First-principles data

Calculations on an H atom (neighbours Zn at 1.66 Å (which has 3 O), In at 1.97 Å (4 O); nearest O at 2.55 and 2.59 Å) at an O vacancy holding one H (charge 0; as H on metal; the missing O was bonded to 1 Ga and 2 Zn; nearest metals Ga at 1.7 Å, Zn at 1.8 Å, Zn at 1.8 Å, In at 3.1 Å and Zn at 3.5 Å) in reduced-density amorphous InGaZnO4 (ρ = 5.24 g cm⁻³) with r²SCAN (remark: a learned potential made the glass; it may ionize in a larger cell; this form is never the stable one in HSE06) yield a net s spin on the atom (in its PAW sphere) of 0.026 electrons.
With PBE0-D3(BJ)//ωB97X-D3(BJ), we obtain for the reaction of IrF6 with N2H4 to form Ir(NH2NH)F5 and HF in the gas phase (remark: the same calculation in ωB97M-V missed its lab check on activation energies; spin-contaminated; one step's saddle wasn't found in DFT; strong spin-orbit coupling is left out) a transition-state enthalpy at 298 K (relative to the separated reactants, doublet path, step 1 of 2) of -95.1 kJ/mol.